compound, symmetry, system, functional, remark, result, experiment
wurtzite MgS, -, -, DFT-PBEsol, -, calculated minimum direct energy gap 3.316 eV, -
AuAg2Sb, P3m1, -, DFT-r2SCAN, doubtful, ⟨vF⟩ 10.28 10⁵ m/s, -
KAlMo2O8, P-3m1, -, DFT-PBE, doubtful, CBM effective mass 3.72 mₑ, -
Cs2PtAuO6, Fm-3m, -, revPBE, -, calculated Eg 0.00 eV, -
MgZnAsF, P-6m2, -, DFT-PBEsol, without LO-TO splitting, highest optical phonon frequency at Γ 321 1/cm, -
antifluorite K2O, -, "under uniaxial strain of +1.6% in the [111] direction, other dimensions fixed", PBE0@PBE, -, calculated Eg 4.02 eV, -
Ta2O5, Pmm2, (001)-plane biaxial strain: -3%, PET-OMAD-S+D3(BJ) (machine-learned potential), -, strain energy Es 25.27 meV per atom; average of the two in-plane principal stresses (tension taken as positive) -11.14 GPa, -
Zr6AlSiC4, P-6m2, on the lattice of Ti6AlSiC4, DFT-PBE, -, density of states within about 0.4 eV of the Fermi energy 0.339 states/eV per atom, -
NiAgCu4, R-3m, -, WC, -, density of states within about 0.2 eV of the Fermi energy 0.470 states/eV per atom, -
Zn3BiPAs2, P-6m2, -, PET-MAD-S 1.6 (machine-learned potential), -, minimum optical phonon frequency ω_min at the Γ point (imaginary modes negative) -31.10 1/cm, -
ZrMoN2, P-3m1, -, DFT-PBE, -, cell volume per atom 11.2 Å3/atom, -
2H-AlN, -, (0001)-plane biaxial strain: +0.75%, AM05, -, calculated Eg 3.89 eV, "unstrained AlN (wurtzite, P63mc): band gap = 6.2 eV (300 K, direct)"